- Ge, O_i–N_Ge, at the measured lattice, charge +1: r²SCAN (remark: such values missed their lab check; one k-point can split like atoms by about 0.3 eV) Ge 2p initial-state CLS (binding-energy scale, perfect-crystal reference) of one atom at a distance of 1.4 Å from the defect centre 0.71 eV, Ge 2p core-electron binding energy shift ΔCEBE referenced to defect-free bulk (initial-state model, mean of 2 atoms at a distance of 2.4 Å from the defect centre) 1.11 eV, Ge 2p initial-state CLS (binding-energy scale, perfect-crystal reference) of one atom at a distance of 3.1 Å from the defect centre 0.11 eV, Ge 2p initial-state CLS (binding-energy scale, perfect-crystal reference) of one atom at a distance of 3.3 Å from the defect centre 0.87 eV, germanium 2p initial-state chemical shift in binding energy, referenced to the perfect lattice and averaged over the 2 atoms in the lower-valued of 2 distinct sets lying 3.5 Å from the centre of the defect 0.23 eV, initial-state Ge 2p core-level binding energy shift relative to the pristine crystal, averaged over 2 atoms at 3.5 Å from the defect center (higher value of 2 inequivalent site types at that distance) 0.31 eV
- α-quartz GeO2 (P3121), vacancy of Ge, charge -4: r²SCAN (remark: such values missed their lab check; an unsure alignment) Ge 2p initial-state CLS (binding-energy scale, perfect-crystal reference) of one atom at a distance of 3.6 Å from the defect centre -1.93 eV, O 1s core-electron binding energy shift ΔCEBE referenced to defect-free bulk (initial-state model, mean of 2 atoms at a distance of 3.9 Å from the defect centre) -2.15 eV, Ge 2p binding energy shift from the defect-free crystal in the initial-state approximation, for one atom 4.3 Å from the defect centre (lower value of 2 site types at this distance) -2.34 eV, initial-state Ge 2p core-level binding energy shift relative to the pristine crystal for an atom 4.3 Å from the defect center (higher value of 2 inequivalent site types at that distance) -2.21 eV, O 1s binding energy shift from the defect-free crystal in the initial-state approximation, for one atom 4.3 Å from the defect centre (lower value of 2 site types at this distance) -2.44 eV, initial-state O 1s core-level binding energy shift relative to the pristine crystal for an atom 4.3 Å from the defect center (higher value of 2 inequivalent site types at that distance) -2.36 eV
- zincblende SiGe, H_i–F_i, an ordered alloy, charge 0: r²SCAN (remark: such values missed their lab check; one k-point can split like atoms by about 0.3 eV) Ge 2p core-electron binding energy shift ΔCEBE referenced to defect-free bulk (initial-state model, mean of 3 atoms at a distance of 2.4 Å from the defect centre) -0.16 eV, Ge 2p initial-state CLS (binding-energy scale, perfect-crystal reference) of one atom at a distance of 3.3 Å from the defect centre 0.24 eV, Ge 2p core-electron binding energy shift ΔCEBE referenced to defect-free bulk (initial-state model, mean of 3 atoms at a distance of 4.1 Å from the defect centre) -0.09 eV, Ge 2p core-electron binding energy shift ΔCEBE referenced to defect-free bulk (initial-state model, mean of 3 atoms at a distance of 5.7 Å from the defect centre) -0.16 eV